crystal	case	theory	result
Ni(CH2CHCH2)2 + SiCl(CH3)3 → Ni(CH2CHCH2)Cl + Si(CH2CHCH2)(CH3)3 (gas-phase ligand exchange)	-	ωB97X-D3(BJ)	newly formed Ni–Cl bond distance in product 1 2.08 Å; Mayer's bond order for the new nickel-chlorine bond in the first-listed product 0.92; Hirshfeld charge of Ni in the first product 0.16 e; length of the newly formed Si–C bond in the second product 1.89 Å; Mayer bond order (MBO) of the newly formed Si–C bond in the second product 1.03; q(Si) (Hirshfeld, second product) 0.39 e
reactant complex of the gas-phase ligand exchange NiCl2 + Si(CH3)3(N(CH3)2) → Ni(N(CH3)2)Cl + SiCl(CH3)3	spin triplet	ωB97X-D3(BJ)	r_Ni–Cl (bond cleaved in the reaction) 2.15 Å; Mayer bond index of the Ni-Cl bond that the reaction cleaves 0.93; r_Si–N (bond cleaved in the reaction) 1.82 Å; Mayer bond index of the Si-N bond that the reaction cleaves 0.78; Ni–N distance (bond formed in the reaction) 2.04 Å; Mayer bond order of the Ni–N bond formed in the reaction 0.49